gaseous Se(hmds), name: (bis(trimethylsilyl)amido)selenium by ωB97M-V//ωB97X-D3(BJ) (remark: not checked against measurements; a ground state's spin is unsure) -> IP_ad 7.43 eV
tetragonal rutile tin dioxide, Ga atom occupying a Sn lattice site neighboring a F atom occupying an O lattice site, charge +1, spin 1/2, about Cs symmetry, nucleus: Sn with 6 O at 2.01 to 2.20 Å, 2.2 Å from the atom with the most spin by DD-PBE0 on HSE06 geometries (remark: the isotropic part lacks core polarization) -> a$_{iso}$(¹¹⁹Sn) 101 MHz, anisotropic ¹¹⁹Sn hyperfine coupling constant b (A∥ = a + 2b) 4.74 MHz
V_S + 2F defect close to the a-HfO$_{2}$/1L-WS$_{2}$ interface, 1.5 Å from interface 1, on the WS$_{2}$ monolayer side by HSE06+D3(BJ) (remark: one site in one model) -> net spin moment of the cell at charge -1 1 μ_B, Hirshfeld spin population of the most spin-polarized atom, W, charge state -1 0.69 μ_B
β-Si$_{3}$N$_{4}$(0001) with a mixed termination of 6.0 NH and 6.0 F per nm², etch step (*N)SiF3 + COF2(g) → *N(COF) + SiF4(g) (COF2 breaking the last Si-N back bond; once the site has reacted with 2 HF), in-plane cell area of 1.50 nm² by rev-vdW-DF2//r2SCAN+rVV10 (remark: not checked against measurements; a better way to the gas may need less) -> E$_{des}$ of the gaseous product 0.27 eV
(110) surface of germanium with every outermost atom terminated by a single fluorine atom, etch step (*Ge)(*GeF)2GeF + HCl(g) → (*Ge)(*GeF)GeClF + *GeHF (HCl breaking the Ge-Ge chain bond), in-plane cell area of 1.36 nm² by transition-state theory on HSE06-D3(BJ)//r2SCAN+rVV10 with a ωB97M-V cluster correction (remark: r2SCAN+rVV10 missed its lab check on barriers) -> log10 of the rate of passage through the TS in s⁻¹ per free site from the gas-phase reactant at 1 Torr and 25 °C -28.5, log10 of the rate of passage through the TS in s⁻¹ per free site from the gas-phase reactant at 1 Torr and 250 °C -15.1, log10 of the rate of passage through the TS in s⁻¹ per free site from the gas-phase reactant at 1 Torr and 600 °C -7.8, log base 10 of the per-second reaction rate constant of the adsorbed species at 25 °C -23.2, log base 10 of the per-second reaction rate constant of the adsorbed species at 250 °C -8.1, log base 10 of the per-second reaction rate constant of the adsorbed species at 600 °C 0.0
TaN (tantalum nitride) in P$\bar{6}$2m, dissolved Mg, element-rich limits at μ$_{i}$ = μ$_{i}$(pure element) or where a vacancy formation energy reaches zero, other compounds neglected by optB86b-vdW on r2SCAN geometries (remark: not checked against measurements; may not be converged with the cell's size; this route is in doubt) -> equilibrium activation energy for diffusion by the interstitial mechanism, relative to its most stable site (Ta-rich limit) 9.64 eV, equilibrium activation energy for diffusion by the interstitial mechanism, relative to its most stable site (N-rich limit) 12.32 eV
AlSb (aluminum antimonide) in F$\bar{4}$3m, recoiling Al atom, primary knock-on atom with 4 bonds to Sb, initial kinetic energy 15.7 eV, directed along [1 1 0.17], 28° from head-on with a bonded neighbor, aimed 0.5 Å wide of the Al atom 4.3 Å ahead, one 144-atom simulation at 0 K by r2SCAN molecular dynamics -> instantaneous KE of the primary recoil (t = 3.19 fs) 15.17 eV, instantaneous KE of the primary recoil (t = 5.37 fs) 14.06 eV, instantaneous KE of the primary recoil (t = 7.65 fs) 12.15 eV, instantaneous KE of the primary recoil (t = 11.5 fs) 8.20 eV, instantaneous KE of the primary recoil (t = 16.16 fs) 6.92 eV, instantaneous KE of the primary recoil (t = 24.92 fs) 9.56 eV
Cu (copper) in Fm$\bar{3}$m, Ni-B pair (Ni on Cu's site and interstitial B), supercell with 108 lattice sites by r2SCAN (remark: not checked against measurements; the lone B has another site of nearly the same energy; only an order of magnitude, with no vibrational entropy) -> log10 of the equilibrium association constant K = [XY]/([X][Y]) in dilute solution at 100 °C (pair and free-solute concentrations per host atom) 7.1, log10 of the equilibrium association constant K = [XY]/([X][Y]) in dilute solution at 400 °C (pair and free-solute concentrations per host atom) 4.3
adsorbed SiHI$_{2}$ on the Si-terminated (111) surface of C54-phase TiSi$_{2}$ at a C$_{6}$H$_{6}$ precoverage of 1.7 nm⁻², A = 1.82 nm² by optB88-vdW//rev-vdW-DF2 (remark: the same calculation in rev-vdW-DF2 missed its lab check on clean surfaces) -> formation energy relative to HI(g), SiH$_{4}$(g) and H$_{2}$(g) -2.83 eV
SrMoO$_{3}$(001)/PbTiO$_{3}$(001)/SrRuO$_{3}$(001) stack, listed top to bottom, with both electrodes SrO-terminated and tetragonal P4mm PbTiO$_{3}$, short-circuited, 17 cation planes thick, ending in TiO2, cubic perovskite SrRuO3 and cubic perovskite SrMoO3 strained to fit the film, abrupt single-domain model, polarized away from the top interface, reached by spontaneous reversal from the opposite polarity, at the interface that the polarization points away from by r2SCAN+rVV10 (remark: not checked against measurements) -> areal density of contacts between titanium in the film and oxygen in the electrode 6.6 per nm², minimum distance between Ti in the film and O in the electrode 2.26 Å, average Ti(film)–O(electrode) contact distance 2.26 Å, areal density of contacts between oxygen in the film and strontium in the electrode 26.6 per nm², minimum distance between O in the film and Sr in the electrode 2.55 Å, average O(film)–Sr(electrode) contact distance 2.55 Å
the aqueous cleavage of the Ge-Ge bond of Ge(GeH3)(OH)2-GeH3 (a cluster model of germanium) by HF, 6 further explicit waters, etchant at 1 mol/L, associative path by r2SCAN-D4/SMD//B3LYP-D4 (remark: this method missed its lab check; the change with temperature is unreliable; ωB97M-V's barriers for Ge and SiGe are far above those from measured etch rates) -> per-bond log10 TST rate (rate in s⁻¹) for 1 M etchant at T = 80 °C -6.4
baddeleyite (zirconia), N atom occupying an O lattice site neighboring a F atom occupying an O lattice site, charge -1, spin 1/2, on the O site with 4 Zr at a mean 2.21 Å and the O site with 3 Zr at a mean 2.09 Å, about C1 symmetry, nucleus: F with 3 Zr at 2.18 to 2.31 Å, part of the defect, 2.18 Å from the atom with the most spin by r2SCAN on HSE06 geometries -> local spin population from Voronoi analysis 0.010 electrons
thermal atomic layer deposition of Co on Co(0001) using Co(tmeda)Cl$_{2}$ followed by N$_{2}$O, doses: 10 Pa for 2 s then 100 Pa for 10 s, with 5 s purges, tmeda: tetramethylethylenediamine by a mean-field microkinetic model on r2SCAN+rVV10//rev-vdW-DF2 (worse than guessing on published processes) (remark: this model missed its lab check; the model has no sink for the precursor's carbon, so any that stays limits growth; no growth of Co, with solid Co3O4 favoured; that may be false, as this functional puts deposition too far uphill) -> net GPC (Co, 300 °C) 0.00 atoms/nm², net GPC (Co, 400 °C) 0.00 atoms/nm²
4H-silicon carbide in P6$_{3}$mc, interstitial C neighboring a Ga atom occupying a Si lattice site, 4H polytype, charge 0, Cs symmetry, atom: the defect's C, with 1 C, 2 Si and 1 Ga as neighbours by r2SCAN -> on-site force constant along the stiffest axis (all other atoms fixed) 80.8 eV/Å², middle eigenvalue of the on-site force-constant matrix with all other atoms held fixed 12.5 eV/Å², lowest eigenvalue of the single-atom Hessian (all other atoms frozen) 8.14 eV/Å²
reaction of ZrClI$_{3}$ with HI to form ZrI$_{4}$ and HCl in the gas phase by PBE0-D3(BJ)//ωB97X-D3(BJ) (remark: the same calculation in ωB97M-V missed its lab check on transition metals' reaction enthalpies) -> enthalpy change from reactants to products at 298 K 8.8 kJ mol⁻¹
amorphous InGaZnO_x (In/Ga/Zn molar ratio 2/1/3), O atom (bonded to 2 In and 2 Zn; 2.66 Å from the defect) at an O vacancy holding one H (charge -1; as H on metal; the missing O was bonded to 2 In and 2 Zn; nearest metals Zn at 1.8 Å, Zn at 1.9 Å, In at 2.4 Å, In at 3.1 Å and Zn at 3.5 Å) by LAK on r2SCAN geometries (remark: such values missed their lab check; a learned potential made the glass; the structure isn't a minimum in HSE06; it may ionize in a larger cell; metals trap two of the electrons, and in HSE06 such forms are almost never as stable as charge +1) -> ¹⁷O quadrupolar coupling constant C_Q -1.58 MHz
RuAl (ruthenium aluminide) in Pm$\bar{3}$m, Os atom occupying an Al lattice site, element-rich limits at μ$_{i}$ = μ$_{i}$(pure element) or where a vacancy formation energy reaches zero, other compounds neglected by r2SCAN (remark: not checked against measurements) -> solution energy of Os under Ru-rich conditions, relative to bulk Os 0.65 eV, solution energy of Os under Al-rich conditions, relative to bulk Os 2.07 eV
bare ($\bar{1}$11) surface of monoclinic HfO$_{2}$, ligand transfer O* + TaF5 → O-TaF4* + F*, which hands F to a top Hf atom (originally bonded to 6 O), cell area 1.31 nm² by r2SCAN+rVV10 -> fluorine-hafnium distance in the transition-state geometry, for the bond that forms 2.50 Å, tantalum-oxygen distance in the transition-state geometry, for the bond that forms 2.19 Å, interatomic Ta-F distance in the activated complex (bond cleaved by the reaction) 2.01 Å, lower-bound estimate of the imaginary harmonic frequency at the transition state 71 1/cm
corundum (alumina), Nb atom occupying an Al lattice site, charge -1, spin 3/2, about C3 symmetry, nucleus: O with 3 Al at 1.81 to 1.98 Å and 1 Nb at 2.16 Å, 2.16 Å from the atom with the most spin, mean of 3 alike by PBEsol on HSE06 geometries -> ¹⁷O hyperfine coupling (A$_{xx}$ + A$_{yy}$ + A$_{zz}$)/3 -0.94 MHz, uniaxial hyperfine constant b of the oxygen-17 nucleus (A∥ = a + 2b) 1.36 MHz, oxygen-17 quadrupole coupling constant (QCC) 2.33 MHz, local spin population from Voronoi analysis 0.086 electrons
wurtzite GaN in P63mc, In on Ga's site next to a vacancy of Ga, charge -2, spin 1/2, about Cs symmetry, nucleus: Ga with 4 N at 1.90 to 1.97 Å, 1.9 Å from the atom with the most spin, mean of 2 alike by r2SCAN on HSE06 geometries -> C$_{Q}$(⁶⁹Ga) 16.5 MHz, local spin population from Voronoi analysis -0.006 electrons
complex of one oxygen vacancy and 2 hydrogen atoms near the a-HfO$_{2}$/a-SiO$_{2}$ interface, 2.7 Å deep in a-HfO$_{2}$, measured from interface 1 by HISS (remark: one site in one model; the passivant doesn't stay bonded at the defect; the same calculation in HSE06 missed its lab check) -> (+4/+2) charge transition level above the a-HfO$_{2}$ VBM 3.16 eV
amorphous ternary oxide containing indium and gallium in a mole ratio of 1 to 5, O atom (bonded to 3 Ga; 3.28 Å from the defect) at interstitial H (charge -1; as a hydroxyl; nearest metals Ga at 2.3 Å, Ga at 2.6 Å, In at 2.7 Å, Ga at 2.8 Å and Ga at 3.1 Å) by LAK on r2SCAN geometries (remark: such values missed their lab check; a learned potential made the glass; metals trap two of the electrons, and in HSE06 such forms are almost never as stable as charge +1) -> ¹⁷O quadrupolar coupling constant C_Q 4.47 MHz
vapor-phase exchange reaction of Si(CH$_{3}$)$_{3}$(N(CH$_{3}$)$_{2}$) with GeH$_{4}$ producing SiH(CH$_{3}$)$_{2}$(N(CH$_{3}$)$_{2}$) and GeH$_{3}$CH$_{3}$ by ωB97M-V//ωB97X-D3(BJ) (remark: not checked against measurements) -> enthalpy change from reactants to products at 298 K 21.1 kJ mol⁻¹, Gibbs free energy of the products relative to the reactants at 100 °C and 1 bar 12.8 kJ mol⁻¹, Gibbs free energy of the products relative to the reactants at 200 °C and 1 bar 10.6 kJ mol⁻¹, Gibbs free energy of the products relative to the reactants at 300 °C and 1 bar 8.5 kJ mol⁻¹, Gibbs free energy of the products relative to the reactants at 400 °C and 1 bar 6.3 kJ mol⁻¹
rutile germanium dioxide, Rh atom occupying a Ge lattice site, N↑ − N↓ equivalent to 2 μB at q = +1 and 1 μB at q = 0 by HSE06 -> (+/0) CTL above the VBM 0.68 eV, (+/0) CTL below the CBM 3.09 eV
O-vacancy defect close to the Al$_{2}$O$_{3}$-on-InP(001) interface (InP termination: In), 5.8 Å into the amorphous Al2O3 from interface 2, the lower cation-terminated (001) face of InP against Al2O3, at a site bonded to 3 Al by HSE06 (remark: one site in one model; shallow levels aren't counted; a nearby site is lower; a lower state of another sort isn't counted; a lower structure may be missing) -> energetically favoured charge state with E$_{F}$ at the top of the InP valence band 2 e, q (E$_{F}$ at InP CBM) 0.00 e
HBr adsorbed on amorphous Ta2O5 with 4.7 OH per nm², coverage 0.79 per nm², reacted: split into Br (on Ta) and H (on O), 1 Br-H bond opened by ωB97M-V//r2SCAN+rVV10 (remark: not checked against measurements; one small patch, and a learned potential made the glass; the surface is metastable, as it has a lower form; other products may be lower) -> reactive adsorption energy relative to the gas-phase molecule (negative = exothermic) -1.43 eV
amorphous ternary oxide containing indium and zinc in a mole ratio of 1 to 1, O atom (bonded to 1 In and 2 Zn; 2.88 Å from the defect) at an O vacancy (charge +2; the missing O was bonded to 2 In and 2 Zn; nearest metals Zn at 2.4 Å, In at 2.5 Å, Zn at 2.7 Å, In at 2.8 Å and Zn at 2.9 Å) by r2SCAN (remark: not checked against measurements; a learned potential made the glass; without the cell's charged background, about 0.2 eV higher per unit of positive charge; with the core hole its sign may differ) -> initial-state O 1s core-level shift (CLS) from the mean O binding energy in the defect-free film 0.01 eV, ΔE$_{B}$(O 1s, initial state) with respect to the same site in the defect-free cell 0.05 eV
amorphous In-Ga-Zn oxide (In:Ga:Zn = 1:3:2), O atom (bonded to 3 Ga; 3.54 Å from the defect) at an O vacancy (charge +2; the missing O was bonded to 2 Ga and 1 Zn; nearest metals Ga at 1.9 Å, Zn at 2.1 Å, Ga at 2.6 Å, Ga at 3.2 Å and Zn at 3.3 Å) by r2SCAN (remark: such values missed their lab check; a learned potential made the glass) -> ¹⁷O quadrupolar coupling constant C_Q 4.57 MHz, quadrupole asymmetry parameter η 0.23
α-cristobalite SiO$_{2}$(101) slab with single (Q3) silanols at a coverage of 4.9 nm⁻², O atom (in C4H12NO3Si; bonded to 2 O) of the adsorbed product of the step O-SiMe2(NMe2)* + O3 → O-SiMe(NMe2)(OOOMe)* (earlier: SiMe2(NMe2)2 binds at O-H and loses NMe2 as HNMe2), areal coverage of 0.61 per square nanometer by r2SCAN+rVV10 (remark: the product may have lower forms) -> length of the shortest oxygen–oxygen bond 1.39 Å, maximum bond distance r$_{max}$(O–O) 1.51 Å, height relative to the topmost heavy atom of the surface before adsorption 2.8 Å
EtSH adsorbed on bare anatase TiO2(001), coverage 0.78 per nm², reacted: split into C2H5S (on Ti) and H (on O), 1 S-H bond opened by RPBE-D3//r2SCAN+rVV10 (remark: not checked against measurements; the real surface's reconstruction is left out; the surface is metastable, as it has a lower form; other products may be lower) -> reactive adsorption energy relative to the gas-phase molecule (negative = exothermic) -1.58 eV
B interstitial at the Σ3(112)[1$\bar{1}$0] symmetric tilt boundary in CaF2-type CoSi$_{2}$, area per solute atom of 1.04 nm² by RPBE (remark: not checked against measurements; it's nearly two separate defects in one place; the fracture surfaces are metastable) -> free-surface minus interface segregation energy per solute atom (Rice-Wang, negative = embrittling), with the most stable site on either fracture surface -1.02 eV
amorphous In-Ga-Zn oxide (In:Ga:Zn = 2:3:1), O atom (bonded to 3 Ga; 2.92 Å from the defect) at an O vacancy (charge 0; the missing O was bonded to 2 In and 1 Ga; nearest metals Ga at 1.5 Å, In at 2.4 Å, In at 2.5 Å, Zn at 2.9 Å and Ga at 2.9 Å) by LAK on r2SCAN geometries (remark: such values missed their lab check; a learned potential made the glass) -> ¹⁷O quadrupolar coupling constant C_Q 4.92 MHz